r²SCAN predicts that copper germanide (Cu3Ge) in #225 has a volume per atom of 12 Å³/atom.
r2SCAN+U predicts that Zn3FeO4 in Amm2 has a volume per atom of 12 Å³/atom.
r²SCAN gives ScZrIn2 in Cmmm a volume per atom of 22 Å³/atom.
r2SCAN+rVV10 predicts that NaAgCa2Br6 in #146 has a volume per atom of 30 Å³/atom.
r²SCAN predicts that MnSn3 in #2 has a volume per atom of 24 Å³/atom.
r2SCAN+rVV10 gives RbKSiTe2Se in #12 a volume per atom of 36 Å³/atom.
r2SCAN+U gives NaMoO(P2O7) in #19 a volume per atom of 13 Å³/atom.
r2SCAN+U predicts that NaUTiO5 in #15 has a volume per atom of 16 Å³/atom.
r2SCAN+rVV10 gives Co2PdTa4S12 in #12 a volume per atom of 19 Å³/atom.
r²SCAN gives ThMn12-type titanium beryllide a volume per atom of 9 Å³/atom.
r²SCAN predicts that CaY2IrO6 in #14 has a volume per atom of 13 Å³/atom.
r²SCAN gives Ca2AgGa6Sn in #115 a volume per atom of 21 Å³/atom.
r²SCAN predicts that SrVSeO6 in #163 has a volume per atom of 13 Å³/atom.
r²SCAN gives SrScAu4Zn2 in #166 a volume per atom of 20 Å³/atom.
r²SCAN predicts that YAcWO6 in P312 has a volume per atom of 15 Å³/atom.
r2SCAN+rVV10 predicts that Na3PmTb2Te6 in #12 has a volume per atom of 32 Å³/atom.
r2SCAN+rVV10 predicts that LaVSb3 in #57 has a volume per atom of 26 Å³/atom.
r²SCAN gives Ca2RhIn6 in #164 a volume per atom of 24 Å³/atom.
r²SCAN predicts that Sr2CrPt4Ga3 in P-4m2 has a volume per atom of 20 Å³/atom.
r²SCAN gives YPtCu in #187 a volume per atom of 19 Å³/atom.
r²SCAN gives Ta5W4 in #139 a volume per atom of 17 Å³/atom.
r²SCAN predicts that BaSr2CaZn in #123 has a volume per atom of 48 Å³/atom.
r2SCAN+rVV10 predicts that Y6Rh2AsTe3 in #12 has a volume per atom of 26 Å³/atom.
r²SCAN gives LaAcCrN4 in #11 a volume per atom of 16 Å³/atom.